Calculated properties

According to r2SCAN+rVV10 on rescaled rev-vdW-DF2 geometries, Ga in place of one Ni atom 3.4 Å below the ferromagnetic Ni(100) surface (remark: the same calculation in rev-vdW-DF2 missed its lab check on pure metals) has an energy to replace one nickel atom with gallium, referred to gaseous GaH3 less 3/2 H2 and to ferromagnetic solid nickel of -2.50 eV and an impurity segregation energy, E(this site) − E(same site type 5.2 Å deep) of 0.04 eV. According to optB88-vdW//rev-vdW-DF2, the reaction H2* + Cl* → HCl* + H* on Al-terminated Al3Ta(110) precovered with 8.6 Cl per nm² (in-plane cell area 1.4 nm²) (remark: the same calculation in rev-vdW-DF2 missed its lab check on clean surfaces' barriers; the surface itself rearranges; the layer rearranges into a lower form than its reference; the layer has a lower arrangement that the search missed; may include a further rebuilding of the surface) has a reverse barrier referenced to the products adsorbed separately of 1.62 eV. At the r2SCAN on HSE06 geometries level, a Hf_{Al}-V_{O} pair in corundum (Al2O3) (spin-1/2 center with charge -2 and roughly C1 symmetry) shows a total spin population on the Al atoms of 0.30 electrons, a total spin population on the Hf atoms of 0.43 electrons and a total spin population on the O atoms of 0.27 electrons. According to ωB97M-V/SMD//B3LYP-D4 with no outer waters, the aqueous [Ti(SO4)(H2O)5]⁺ ion (octahedral, doublet, ligand bound by 1 sulfuryl O; ligand, in any protonation state: sulfate) has a Ti–O (ligand sulfuryl) Wiberg bond order of 0.76, a smallest WBI between Ti and a coordinated water molecule of 0.33 and a largest Ti–O(water) Wiberg bond index of 0.40. At the level of a mean-field microkinetic model on optB88-vdW//rev-vdW-DF2 (worse than guessing on published processes), thermal ALD of TiN on N/Ti-terminated TiN(100) from Ti(CH3)Cl3, then (CH3)2NNH2 (doses: 10 Pa for 2 s then 100 Pa for 10 s, with 5 s purges) (remark: this model missed its lab check; the model lacks some of a nitride's states, so a lack of growth may be false; growth from the precursor alone may be false; the model has no sink for the precursor's carbon, so any that stays limits growth; no sign that the precursor is stable) shows an ALD window upper limit (scan range 50–400 °C) of 400 °C. At the r2SCAN+rVV10 level, a surface O atom (bonded to Al, and to Si of the adsorbate; level with the adsorbate-free surface's top heavy atom) beside reacted SiH2Cl2 (split into ClH2Si (on O) and Cl (with no bond to the surface)) on AlN(0001) with its top Al layer fully capped by OH and H2O in a 3:1 ratio (coverage 1.00 × 10¹⁴ cm⁻²) (remark: the slab has an unscreened polarization field; the surface is metastable, as it has a lower form; other products may be lower) shows an O–Al bond length of 1.73 Å and an O(surface)-Si(adsorbate) bond distance of 1.60 Å. According to harmonic transition-state theory on optB88-vdW//rev-vdW-DF2, the elementary step Mo(PF3)6* → Mo(PF3)5* + PF3* over Mo(110) in the presence of 8.0 preadsorbed CO species per nm² (in-plane cell area 1.75 nm²) (remark: the same calculation in rev-vdW-DF2 missed its lab check on clean surfaces' barriers; may be too fast, as any rise to the separated fragments isn't counted) has a log10 of the forward rate coefficient in s⁻¹ at 200 °C of 0.2, a log10 of the forward rate coefficient in s⁻¹ at 300 °C of 2.6, a log10 of the forward rate coefficient in s⁻¹ at 400 °C of 4.2 and a log10(reaction probability per collision from the gas) at 300 °C, site blocking by the layer ignored of -8.3. At the r2SCAN+rVV10 level, the reaction Al(CH3)3(g) → Al(CH3)2* + CH3* (dissociative adsorption; the two halves go to neighbouring atoms of two dimers in one row) at whichever two nearby dimer atoms give the lowest path (bare Si and bare Si) on clean Si(001)-2×1 (2.36 nm² cell) (remark: a state with two lone dangling bonds may have a lower, spin-polarized form) shows a ZPE correction to the reaction energy, separated reactants to product of 0.10 eV. According to harmonic transition-state theory on RPBE//rev-vdW-DF2, the reaction Ru(cymene)(tmm)* → Ru(tmm)* + cymene* on Ru(0001) precovered with 3.8 NH per nm² (1.59 nm² cell, cymene: p-cymene, tmm: trimethylenemethane) (remark: the path may rise further; only an estimate, as no saddle converged; may be too fast, as any rise to the separated fragments isn't counted; the reactant is unbound in this method, so this means little) has a log10 of the forward rate coefficient in s⁻¹ at 200 °C of 5.2, a log10 of the forward rate coefficient in s⁻¹ at 300 °C of 6.7 and a log10 of the forward rate coefficient in s⁻¹ at 400 °C of 7.8. According to transition-state theory with Eckart tunneling on ωB97M-V//ωB97X-D3(BJ), the bimolecular oxidative-addition reaction between RhCl(PF3)(g) and HF(g) producing RhHClF(PF3)(g) (remark: this method missed its lab check on rates; needs a change of spin, so may be far slower; another path, which needs no crossing of spins, may set the rate; may be far slower at low pressure) has a log10 of the high-pressure-limit rate constant (cm³ molecule⁻¹ s⁻¹) for the singlet pathway at 100 °C of -18.3, a log10 of the high-pressure-limit rate constant (cm³ molecule⁻¹ s⁻¹) for the singlet pathway at 200 °C of -17.3, a log10 of the high-pressure-limit rate constant (cm³ molecule⁻¹ s⁻¹) for the singlet pathway at 300 °C of -16.6 and a log10 of the high-pressure-limit rate constant (cm³ molecule⁻¹ s⁻¹) for the singlet pathway at 400 °C of -16.0. At the r2SCAN level, Al0.75Sc0.25N with dual cation substitution by Zn (8.33%) and Hf (8.33%) in the layered-hexagonal (h-BN-type) phase, layers held planar (zero pressure, one Al28Sc12Hf4Zn4N48 SQS) (remark: not checked against measurements) shows an a lattice parameter of 3.449 Å and a lattice constant c of 4.349 Å. At the HSE06 + transition-state theory with a kT/h prefactor level, a Si dangling bond (backed by two Si and one Ge, a model of the Pb1 centre) near the interface of SiO2 on Si0.5Ge0.5(001) strained to Si (1.0 Å into the Si0.5Ge0.5 from interface 1, total charge 0, reaction: Si-H → H in one of that atom's back bonds) (remark: one path at one site in one model; this method missed its lab check) shows a common logarithm of the forward rate coefficient in s⁻¹, with zero-point correction, at 125 °C of -11.2 and a common logarithm of the forward rate coefficient in s⁻¹, with zero-point correction, at 400 °C of -1.1.